At the DFT-HSE06 level, CaPt3Si(100) surface [I4mm, #107] (film thickness 6.0 Å) shows a DOS within ~0.2 eV of EF of 0.241 states/eV per atom.

According to DFT-r2SCAN, MnFe2Ni2(0001) surface [R-3m, #166] (film thickness 8.0 Å) has a DOS within ~0.2 eV of EF of 0.953 states/eV per atom, a spin polarization near EF of -62.89 % and a maximum local spin moment of 3.773 μB.

At the DFT-r2SCAN level, CuTiGe(11-20) surface [P63mc, #186] (film thickness 4.1 Å) shows a DOS within ~0.2 eV of EF of 0.884 states/eV per atom.

According to HSE03, the (0001) surface of Fe3As [P63/mmc] (6.3 Å film) has a DOS within ~0.2 eV of EF of 0.315 states/eV per atom, a spin polarization near EF of -62.48 % and a maximum local spin moment of 3.225 μB.

At the HSE03 level, NbFeGe(001) surface [Pnma, #62] (film thickness 10.5 Å) shows a DOS within ~0.2 eV of EF of 0.440 states/eV per atom, a spin polarization near EF of -9.62 % and a maximum local spin moment of 3.088 μB.

According to DFT-PBEsol, Sc3CuZn3Si2(10-10) surface [P-62m, #189] (film thickness 22.1 Å) has a DOS within ~0.2 eV of EF of 0.398 states/eV per atom.

According to DFT (LDA), the (110) surface of IrNi4Zn5 [P4/mmm] (8.3 Å film) (remark: doubtful) has a DOS within ~0.2 eV of EF of 0.538 states/eV per atom.

According to HSE03, AgCu3(110) surface [P4/mmm, #123] (film thickness 5.7 Å) (remark: doubtful) has a DOS within ~0.2 eV of EF of 0.343 states/eV per atom.